At the SevenNet-l3i5 (machine-learned potential) level, orthorhombic SrAsF (Cmcm) (remark: doubtful: it relaxed to a cell whose proportions differ from the given one's by over 8%) shows a Voigt–Reuss–Hill shear modulus of 21.51 GPa, a Hill-averaged Young's modulus of 56.31 GPa, a Hill-averaged Poisson ratio of 0.309, a longitudinal wave velocity of the polycrystalline aggregate of 3.994 km s⁻¹, a polycrystalline transverse sound velocity of 2.100 km s⁻¹ and a Debye temperature from elastic constants of 255.0 K.
At the PET-OMat-S (machine-learned potential) level, orthorhombic InMn2WB4 (Pmmm) shows a Voigt–Reuss–Hill shear modulus of 67.36 GPa, a Hill-averaged Young's modulus of 178.7 GPa, a Hill-averaged Poisson ratio of 0.327, a longitudinal wave velocity of the polycrystalline aggregate of 5.303 km s⁻¹, a polycrystalline transverse sound velocity of 2.690 km s⁻¹ and a Debye temperature from elastic constants of 415.6 K.
According to PET-MAD-S 1.6 (machine-learned potential), CsKH2I4 (I422) has a Voigt–Reuss–Hill shear modulus of 4.65 GPa, a Hill-averaged Young's modulus of 12.01 GPa, a stiffness matrix element C11 of 16.94 GPa, a stiffness matrix element C12 of 11.37 GPa, a stiffness matrix element C13 of 5.97 GPa and a stiffness matrix element C33 of 11.16 GPa.
According to PBEsol, rhombohedral NbMn2CuO6 (R3) has a Voigt–Reuss–Hill shear modulus of 44.23 GPa, a Hill-averaged Young's modulus of 119.0 GPa, a largest atomic spin magnetic moment of 3.855 μB, a Hill-averaged Poisson ratio of 0.345, a longitudinal wave velocity of the polycrystalline aggregate of 5.684 km s⁻¹ and a polycrystalline transverse sound velocity of 2.767 km s⁻¹.
At the MACE-MPA-0 (machine-learned potential) level, Co3Au7 (C2/m) shows a Voigt–Reuss–Hill shear modulus of 31.93 GPa, a Hill-averaged Young's modulus of 88.68 GPa, a Hill-averaged Poisson ratio of 0.389, a longitudinal wave velocity of the polycrystalline aggregate of 3.324 km s⁻¹, a polycrystalline transverse sound velocity of 1.419 km s⁻¹ and a Debye temperature from elastic constants of 188.4 K.
At the PET-OMat-S (machine-learned potential) level, cubic AlPdZrLi (P-43m) shows a Voigt–Reuss–Hill shear modulus of 46.45 GPa, a Hill-averaged Young's modulus of 119.6 GPa, a maximum zone-centre vibrational frequency of the computational cell of 454.4 cm^-1, an energy relative to the F-43m ordering of 130.4 meV per atom, a Hill-averaged Poisson ratio of 0.287 and a longitudinal wave velocity of the polycrystalline aggregate of 5.130 km s⁻¹.
At the PBEsol level, tetragonal NiK2H4 (I4/mmm) (on the lattice of Rb2NiH4) shows a Voigt–Reuss–Hill shear modulus of 6.66 GPa, a Hill-averaged Young's modulus of 16.08 GPa, a stiffness matrix element C11 of 19.00 GPa, a stiffness matrix element C12 of 5.10 GPa and a stiffness matrix element C13 of 2.23 GPa.
At the PET-OMat-S (machine-learned potential) level, Ta2RuCo3 (R-3m) shows a Voigt–Reuss–Hill shear modulus of 107.9 GPa, a Hill-averaged Young's modulus of 281.3 GPa, a stiffness matrix element C11 of 389.3 GPa, a stiffness matrix element C12 of 156.1 GPa, a stiffness matrix element C13 of 168.5 GPa and a stiffness matrix element C33 of 384.4 GPa.
According to PET-MAD-S 1.6 (machine-learned potential), Hg2Mg3Te5 (R3m) has a Voigt–Reuss–Hill shear modulus of 10.84 GPa, a Hill-averaged Young's modulus of 29.60 GPa, a stiffness matrix element C11 of 55.31 GPa, a stiffness matrix element C12 of 29.71 GPa, a stiffness matrix element C13 of 25.20 GPa and a stiffness matrix element C33 of 59.84 GPa.
According to PET-OMAD-S (machine-learned potential), tetragonal Ga2MoNb2 (P4/mbm) has a Voigt–Reuss–Hill shear modulus of 84.62 GPa, a Hill-averaged Young's modulus of 219.5 GPa, a stiffness matrix element C11 of 251.7 GPa, a stiffness matrix element C12 of 186.9 GPa, a stiffness matrix element C13 of 120.3 GPa and a stiffness matrix element C33 of 266.4 GPa.
At the SevenNet-l3i5 (machine-learned potential) level, hexagonal GaNi2La (P6_3/mmc) shows a Voigt–Reuss–Hill shear modulus of 28.84 GPa, a Hill-averaged Young's modulus of 77.98 GPa, a stiffness matrix element C11 of 145.4 GPa, a stiffness matrix element C12 of 73.12 GPa, a stiffness matrix element C13 of 60.68 GPa and a stiffness matrix element C33 of 117.6 GPa.
At the EAM (force field) level, tetragonal NiPt2Co3Pd2 (I-4m2) shows a Voigt–Reuss–Hill shear modulus of 62.64 GPa, a Hill-averaged Young's modulus of 171.4 GPa, a stiffness matrix element C11 of 279.6 GPa, a stiffness matrix element C12 of 186.3 GPa, a stiffness matrix element C13 of 195.8 GPa and a stiffness matrix element C33 of 240.0 GPa.